{"formula": "Sc3SbTe2", "sg": "P-3m1", "xc": "DFT (r2SCAN)", "phonon-limited resistivity at 300 K along the most conductive direction (r2SCAN) [μΩ·cm]": 38.33, "r2SCAN electrical resistivity anisotropy ratio (max/min)": 1.16, "electrical resistivity due to phonon scattering at 77 K, calculated with Ziman's formula and the r2SCAN functional [μΩ·cm]": 7.83, "phonon-limited (1/ρ)(dρ/dT) at T = 300 K from r2SCAN [% per K]": 0.351, "electron transport lifetime τ_tr at 300 K (Drude model, r2SCAN) [fs]": 6.2, "r2SCAN plasma frequency [eV]": 4.33}
{"formula": "monoclinic Nb6C5", "sg": "C2/m", "xc": "DFT (r2SCAN)", "phonon-limited resistivity at 300 K along the most conductive direction (r2SCAN) [μΩ·cm]": 28.55}
{"formula": "ThMgCd4", "sg": "P6/mmm", "xc": "DFT (r2SCAN)", "phonon-limited resistivity at 300 K along the most conductive direction (r2SCAN) [μΩ·cm]": 17.68}
{"formula": "Pd8InTe2", "sg": "C2/m", "xc": "DFT (r2SCAN)", "phonon-limited resistivity at 300 K along the most conductive direction (r2SCAN) [μΩ·cm]": 11.92}
{"formula": "Ca4Cu", "sg": "C2/m", "xc": "DFT (r2SCAN)", "phonon-limited resistivity at 300 K along the most conductive direction (r2SCAN) [μΩ·cm]": 19.15}
{"formula": "Ni3S2", "sg": "R32", "xc": "DFT (r2SCAN)", "phonon-limited resistivity at 300 K along the most conductive direction (r2SCAN) [μΩ·cm]": 18.03, "r2SCAN electrical resistivity anisotropy ratio (max/min)": 1.04, "electrical resistivity due to phonon scattering at 77 K, calculated with Ziman's formula and the r2SCAN functional [μΩ·cm]": 1.73, "phonon-limited (1/ρ)(dρ/dT) at T = 300 K from r2SCAN [% per K]": 0.403, "electron transport lifetime τ_tr at 300 K (Drude model, r2SCAN) [fs]": 26.6, "r2SCAN plasma frequency [eV]": 3.18}
{"formula": "Nb2RuAl3", "sg": "P63/mmc", "xc": "DFT (r2SCAN)", "phonon-limited resistivity at 300 K along the most conductive direction (r2SCAN) [μΩ·cm]": 37.52, "r2SCAN electrical resistivity anisotropy ratio (max/min)": 1.43, "Ziman resistivity ρ_e-ph at T = 77 K [μΩ·cm]": 6.81, "phonon-limited (1/ρ)(dρ/dT) at T = 300 K from r2SCAN [% per K]": 0.371, "electron transport lifetime τ_tr at 300 K (Drude model, r2SCAN) [fs]": 8.8, "r2SCAN plasma frequency [eV]": 3.45}
{"formula": "LuGe2", "sg": "Cmcm", "xc": "DFT (r2SCAN)", "phonon-limited resistivity at 300 K along the most conductive direction (r2SCAN) [μΩ·cm]": 16.56, "r2SCAN electrical resistivity anisotropy ratio (max/min)": 2.81, "electrical resistivity due to phonon scattering at 77 K, calculated with Ziman's formula and the r2SCAN functional [μΩ·cm]": 4.29, "phonon-limited (1/ρ)(dρ/dT) at T = 300 K from r2SCAN [% per K]": 0.351, "electron transport lifetime τ_tr at 300 K (Drude model, r2SCAN) [fs]": 6.2, "r2SCAN plasma frequency [eV]": 5.77}